interstitial H at the coincidence interface of tetragonal MoSi2(110) with Ru(0001), one solute atom per 1.24 nm², matched at 7:19 surface cells, rotated by 4.2°, Ru strained by 1.6% and 1.3% by DFT (r2SCAN) (remark: not checked against measurements; an idealized interface, with no sites tried inside the Ru; the conductor would break within itself first) => free-surface segregation energy from an interstitial site in bulk MoSi2 (negative if bound) (solute on the MoSi2 fracture surface) -1.58 eV